Computed values

Within SCAN, tetragonal BaAl₄ [#139] (+0.75% biaxial strain in the (001) plane) is found to have a density of states within about 0.2 eV of the Fermi level of 0.265 states/eV per atom, an energy relative to the unstrained cell of 0.706 meV/atom and a mean in-plane stress, positive in tension of 0.730 GPa.
Within vdW-DF2, PbHgTe2 [P4/mmm] is found to have a density of states within about 0.2 eV of the Fermi level of 0.740 states/eV per atom.
tetragonal BaLiPt [#129] was studied in HSE06 (remark: doubtful), where its density of states within about 0.2 eV of the Fermi level equals 0.376 states/eV per atom.
Within PBEsol, hexagonal V₄AuAsO₂ [#187] (on the lattice of Ti4AuAsO2) is found to have a density of states within about 0.2 eV of the Fermi level of 1.133 states/eV per atom.
trigonal NbWCN [#156] (at 3 GPa) was studied in WC, where its density of states within about 0.2 eV of the Fermi level equals 0.448 states/eV per atom.
Within MS1, orthorhombic Y₂Rh₂Co [#71] (at 15 GPa) is found to have a density of states within about 0.2 eV of the Fermi level of 0.575 states/eV per atom, a spin polarisation near the Fermi level of -10.83 % and a largest spin moment on one atom of 1.749 μB.
AgCuBi [I4/mmm] (-1.2% uniaxial strain along [100]) was studied in PBEsol, where its density of states within about 0.2 eV of the Fermi level equals 0.407 states/eV per atom, its energy relative to the unstrained cell equals 0.541 meV/atom and its uniaxial stress, positive in tension equals -0.797 GPa.
orthorhombic YPdGeSi [#63] was studied in r²SCAN, where its density of states within about 0.2 eV of the Fermi level equals 0.279 states/eV per atom.
Within PBEsol, tetragonal CaZn₃In [#107] is found to have a density of states within about 0.2 eV of the Fermi level of 0.419 states/eV per atom.
trigonal TiPt₂S₂Se₄ [#164] was studied in r²SCAN+D3(BJ), where its density of states within about 0.2 eV of the Fermi level equals 0.247 states/eV per atom.
Within PBEsol, tetragonal Mn₂CoAl₃ [#123] (+1.5% biaxial strain in the (001) plane) is found to have a density of states within about 0.2 eV of the Fermi level of 0.523 states/eV per atom, a spin polarisation near the Fermi level of -27.65 %, a largest spin moment on one atom of 2.193 μB, a magnetocrystalline anisotropy (positive for an easy axis) of 0.119 meV/atom, a magnetocrystalline anisotropy per volume (positive for an easy axis) of 1.547 MJ/m³ and an orbital moment of the most magnetic element of 0.033 μB.
Within HSE06, WC [F-43m] is found to have a density of states within about 0.2 eV of the Fermi level of 0.375 states/eV per atom and a mean Fermi velocity of 5.710 10⁵ m/s.
Ni2In3 [P-3m1] (+2.4% uniaxial strain along [0001], other dimensions held) was studied in LDA (VWN), where its density of states within about 0.2 eV of the Fermi level equals 0.335 states/eV per atom.
ZrAgZn2 [Fm-3m] was studied in N12, where its density of states within about 0.2 eV of the Fermi level equals 0.472 states/eV per atom, its mean Fermi velocity equals 4.898 10⁵ m/s, its shear modulus (Hill average) equals 44.50 GPa, its Young's modulus (Hill average) equals 117.4 GPa, its elastic constant C11 equals 152.2 GPa and its elastic constant C12 equals 86.32 GPa.
Within LAK, rhombohedral nickel monoaluminide [#166] is found to have a density of states within about 0.2 eV of the Fermi level of 0.415 states/eV per atom and a mean Fermi velocity of 6.077 10⁵ m/s.
hexagonal PtCu₆In [#187] (at 10 GPa) was studied in PBEsol, where its density of states within about 0.2 eV of the Fermi level equals 0.330 states/eV per atom.
monoclinic Cu₂HgGeSe₂Te₂ [#5] was studied in MS-PBEl, where its density of states within about 0.2 eV of the Fermi level equals 0.050 states/eV per atom.
orthorhombic WCoPt₆ [#69] (on the lattice of WCoNi6) was studied in HISS, where its density of states within about 0.2 eV of the Fermi level equals 0.415 states/eV per atom.
Within LDA, orthorhombic NiAuSn₈ [#21] is found to have a density of states within about 0.2 eV of the Fermi level of 0.426 states/eV per atom.
hexagonal Y₃NiAl₃Ge₂ [#189] was studied in PBEsol, where its density of states within about 0.2 eV of the Fermi level equals 0.499 states/eV per atom.
Within HSE06, Au3Mg [I4/mmm] is found to have a density of states within about 0.2 eV of the Fermi level of 0.246 states/eV per atom and a mean Fermi velocity of 13.98 10⁵ m/s.
Within r²SCAN, hexagonal SrNiCuSi [#186] (+0.8% uniaxial strain along [11-20]) is found to have a density of states within about 0.2 eV of the Fermi level of 0.412 states/eV per atom, an energy relative to the unstrained cell of 0.468 meV/atom and a uniaxial stress, positive in tension of 1.139 GPa.
hexagonal LaCdPb [#186] was studied in OFR2, where its density of states within about 0.2 eV of the Fermi level equals 0.660 states/eV per atom.
Within HSE06, triclinic Sn₃SiC₂ [#1] (at 5 GPa) is found to have a density of states within about 0.2 eV of the Fermi level of 0.079 states/eV per atom.